Computed values

K4ZnAs2 (space group R-3m, No. 166) by r2SCAN+D3(BJ) (remark: doubtful: it includes the strain energy of another functional's geometry) => formation energy -0.58 eV per atom
vacancy-ordered double perovskite Rb2TeBr6 by PET-OMAD-S (machine-learned potential) => formation energy -1.18 eV per atom
Ti3Nb2Ru5 (space group P2/m, No. 10) by MACE-MPA-0 (machine-learned potential) => formation energy -0.54 eV per atom
Hf9Ta3In10 (space group C2/m) by DFT-PBE => formation energy -0.06 eV per atom
WSSe (space group C2/m, No. 12) by PBE+D3(BJ) => formation energy -0.75 eV per atom
HfTiSi4 (space group F222) by DFT-PBE (remark: doubtful: it includes the strain energy of another functional's geometry) => formation energy -0.52 eV per atom
PdTa2Se5 (space group Cmcm, No. 63), ultrathin sheet, 1-layer by optB88-vdW (remark: doubtful: it includes the strain energy of another functional's geometry) => formation energy -0.61 eV per atom
Mg2SO (space group I-42d, No. 122) by DFT-r2SCAN (remark: doubtful: it includes the strain energy of another functional's geometry) => formation energy -2.11 eV per atom
3R-NbS2 (space group R3m) by DFT-PBE (remark: doubtful: it includes the strain energy of another functional's geometry) => formation energy -1.11 eV per atom; vs experimental value: NbS2 (phase not stated): formation enthalpy -356 kJ/mol, or -1.23 eV/atom (298.15 K)
Ta2NbTe6 (space group C2/m) by r2SCAN+rVV10 (remark: doubtful: it includes the strain energy of another functional's geometry) => formation energy -0.46 eV per atom
Sn3S4Se2 (space group C2/m, No. 12), ultrathin sheet, 1-layer by PET-MAD-S 1.6+D3(BJ) (machine-learned potential) => formation energy -0.47 eV per atom
ordered NbAs0.5P0.5 (space group Imm2, No. 44) by PBE+rVV10L (remark: doubtful: it includes the strain energy of another functional's geometry) => formation energy -0.85 eV per atom
MgCdZnO3 (space group Cmc21) by PBE+D3(BJ) => formation energy -1.73 eV per atom
In3Ga3P2Sb4 (space group Cm, No. 8) by MACE-MPA-0+D3(BJ) (machine-learned potential) => formation energy -0.11 eV per atom
MoCr2Ge6 (space group C222, No. 21) by DFT-r2SCAN => formation energy 0.16 eV per atom
ordered GeTe0.5Se0.5 (space group Pmc2_1, No. 26), ultrathin sheet, 1-layer by rev-vdW-DF2 => formation energy -0.03 eV per atom
NbVO5 (space group P2/m, No. 10) by DFT-PBEsol (remark: doubtful: it relaxed to a cell whose proportions differ from the given one's by over 8%) => formation energy -2.48 eV per atom
Ti2HfCN2 (space group Imm2, No. 44) by DFT-PBEsol => formation energy -1.63 eV per atom
beta-brass (CuZn) (space group Pm-3m) by DFT-PBE => formation energy -0.08 eV per atom; vs experimental value: formation enthalpy -24.1 kJ/mol (ordered)
BaH2 (space group Pnma) by DFT-r2SCAN (remark: doubtful: it includes the strain energy of another functional's geometry) => formation energy -0.61 eV per atom; vs experimental value: formation enthalpy -0.591 eV/atom (298 K)
SnSi3O8 (space group C2) by DFT-r2SCAN => formation energy -2.61 eV per atom
ordered Hg0.2Zn0.8Te (space group R3m, No. 160) by DFT-PBE => formation energy -0.39 eV per atom
GaAlSb2 (space group Cm) by DFT-r2SCAN (remark: doubtful: it includes the strain energy of another functional's geometry) => formation energy 0.08 eV per atom
SnBi2S3 (space group Immm, No. 71) by DFT-PBE => formation energy -0.19 eV per atom